Calculated properties

We ran PBEsol on HSE06 geometries on the P_Si–Y_Zr center in zirconium orthosilicate (ZrSiO₄) (I4₁/amd) (charge +1, spin 1/2, about Cs symmetry, nucleus: O with 1 Si at 1.60 Å and 2 Zr at 2.15 to 2.30 Å, 2.67 Å from the atom with the most spin, mean of 2 alike) and found that its isotropic hyperfine parameter a for ¹⁷O is -1.45 MHz, its ¹⁷O dipolar hyperfine coupling T (A∥ = a_iso + 2T) is -8.99 MHz and its spin density integrated over the atom's Voronoi cell is 0.056 electrons.
We ran r²SCAN on HSE06 geometries on the N_O–N_O center in argutite (germania) (charge -1, spin 1/2, about C1 symmetry, nucleus: O with 3 Ge at 1.85 to 1.91 Å, 2.71 Å from the atom with the most spin) (remark: in a test radical the isotropic part was over 25% off the all-electron value) and found that its isotropic hyperfine parameter a for ¹⁷O is -3.22 MHz and its ¹⁷O dipolar hyperfine coupling T (A∥ = a_iso + 2T) is -2.69 MHz.
We ran r²SCAN on HSE06 geometries on Ti on Mg's site next to a vacancy of O in MgO (Fm-3m) (charge -1, spin 3/2, about C4v symmetry, nucleus: O with 5 Mg at 2.01 to 2.12 Å and 1 Ti at 2.24 Å, 2.24 Å from the atom with the most spin, mean of 4 alike) (remark: in a test radical the isotropic part was over 25% off the all-electron value) and found that its isotropic hyperfine parameter a for ¹⁷O is -5.02 MHz and its ¹⁷O dipolar hyperfine coupling T (A∥ = a_iso + 2T) is 1.25 MHz.
When Zn on Y's site in cubic Y2O3 (Ia-3) (charge 0, spin 1/2, on the Y site with 6 O at a mean 2.28 Å, about C1 symmetry, nucleus: O with 1 Zn at 2.21 Å and 3 Y at 2.29 to 2.33 Å, 2.95 Å from the atom with the most spin) is calculated with PBEsol on HSE06 geometries (remark: a lower, rearranged state exists), the isotropic hyperfine parameter a for ¹⁷O is -3.08 MHz, the ¹⁷O dipolar hyperfine coupling T (A∥ = a_iso + 2T) is -11.2 MHz, the ¹⁷O quadrupole coupling constant is -2.79 MHz and the spin density integrated over the atom's Voronoi cell is 0.074 electrons.
We ran HSE on the Nb_Hf–Hᵢ center in m-hafnia (charge -1, spin 1/2, about C1 symmetry, nucleus: O with 2 Hf at 2.02 to 2.11 Å and 1 Nb at 2.08 Å, 2.08 Å from the atom with the most spin) and found that its isotropic hyperfine parameter a for ¹⁷O is 3.86 MHz, its ¹⁷O dipolar hyperfine coupling T (A∥ = a_iso + 2T) is -3.99 MHz, its ¹⁷O quadrupole coupling constant is -1.25 MHz, its EFG asymmetry parameter η is 0.83, its spin density integrated over the atom's Voronoi cell is 0.039 electrons and its PAW-sphere p spin population of the atom is 0.007 electrons.
When Mg on Al's site next to N on O's site in alpha-Al2O3 (R-3c) (charge +3, spin 1/2, about C1 symmetry, nucleus: O with 1 N at 1.35 Å and 3 Al at 1.97 to 2.15 Å, 1.35 Å from the atom with the most spin) is calculated with PBEsol on HSE06 geometries, the isotropic hyperfine parameter a for ¹⁷O is -5.17 MHz, the ¹⁷O dipolar hyperfine coupling T (A∥ = a_iso + 2T) is -19.7 MHz, the ¹⁷O quadrupole coupling constant is -11.4 MHz and the spin density integrated over the atom's Voronoi cell is 0.107 electrons.
When Si on Hf's site next to interstitial O in HfZrO4 (Pc) (polar orthorhombic phase, Hf and Zr in alternate (001) planes, charge +1, spin 1/2, about C1 symmetry, nucleus: O with 1 Si at 1.80 Å, 2 Zr at 2.12 to 2.79 Å and 1 Hf at 2.31 Å, 2.49 Å from the atom with the most spin) is calculated with DD-PBE0 on HSE06 geometries (remark: this charge is never the stable one), the isotropic hyperfine parameter a for ¹⁷O is -4.38 MHz, the ¹⁷O dipolar hyperfine coupling T (A∥ = a_iso + 2T) is -3.32 MHz, the ¹⁷O quadrupole coupling constant is -3.22 MHz and the spin density integrated over the atom's Voronoi cell is 0.017 electrons.
When the Be_Ga–Va_O center in monoclinic gallium(III) oxide (charge 0, spin 1/2, on the Ga site with 4 O at a mean 1.84 Å and the O site with 3 Ga at a mean 1.91 Å, about Cs symmetry, nucleus: O with 4 Ga at 1.87 to 2.11 Å, 2.01 Å from the atom with the most spin, mean of 2 alike) is calculated with r²SCAN on HSE06 geometries (remark: this charge is never the stable one; in a test radical the isotropic part was over 25% off the all-electron value), the isotropic hyperfine parameter a for ¹⁷O is -50.4 MHz and the ¹⁷O dipolar hyperfine coupling T (A∥ = a_iso + 2T) is -4.71 MHz.
We ran r²SCAN on HSE06 geometries on the Ge_Si–Sn_Si center in α-quartz silicon dioxide (charge -1, spin 1/2, about C1 symmetry, nucleus: O with 1 Si at 1.61 Å and 1 Ge at 1.75 Å, 3.33 Å from the atom with the most spin) (remark: a lower, rearranged state exists; in a test radical the isotropic part was over 25% off the all-electron value) and found that its isotropic hyperfine parameter a for ¹⁷O is -39.7 MHz and its ¹⁷O dipolar hyperfine coupling T (A∥ = a_iso + 2T) is -2.16 MHz.
We ran r²SCAN on HSE06 geometries on the P_Si–Ti_Hf center in hafnium orthosilicate (HfSiO₄) (I4₁/amd) (charge -2, spin 1/2, about C1 symmetry, nucleus: O with 1 P at 1.56 Å and 1 Hf at 2.07 Å, 2.75 Å from the atom with the most spin) (remark: in a test radical the isotropic part was over 25% off the all-electron value) and found that its isotropic hyperfine parameter a for ¹⁷O is -13.4 MHz and its ¹⁷O dipolar hyperfine coupling T (A∥ = a_iso + 2T) is -2.50 MHz.
We ran HSE on Mg on B's site next to O on N's site in h-BN (P63/mmc) (at the measured lattice, charge +1, spin 1/2, about Cs symmetry, nucleus: O with 2 B at 1.41 Å and 1 Mg at 1.95 Å, part of the defect, 2.78 Å from the atom with the most spin) and found that its isotropic hyperfine parameter a for ¹⁷O is 5.36 MHz, its ¹⁷O dipolar hyperfine coupling T (A∥ = a_iso + 2T) is 0.28 MHz, its ¹⁷O quadrupole coupling constant is -5.47 MHz, its EFG asymmetry parameter η is 0.84, its spin density integrated over the atom's Voronoi cell is 0.000 electrons and its s-projected spin magnetization within the atom's PAW sphere is -0.001 electrons.
When Fe_La in hexagonal lanthana (P3̄m1) (charge +1, spin 3, about Cs symmetry, nucleus: O with 1 Fe at 1.92 Å and 3 La at 2.37 Å, 1.92 Å from the atom with the most spin) is calculated with DD-PBE0 on HSE06 geometries, the isotropic hyperfine parameter a for ¹⁷O is -9.86 MHz, the ¹⁷O dipolar hyperfine coupling T (A∥ = a_iso + 2T) is -2.43 MHz, the ¹⁷O quadrupole coupling constant is -2.16 MHz and the spin density integrated over the atom's Voronoi cell is 0.192 electrons.